Task: estimate the r²SCAN result for amorphous N38H30B17Si15 at 2.367 g/cm³ (remark: a learned potential made the glass).
Answer: static relative permittivity 7.00